First-principles data

formula	symmetry	case	method	remark	electron affinity [eV]
Ge4SSeTe2	Pm	sheet, 1 layer	rev-vdW-DF2	doubtful	3.9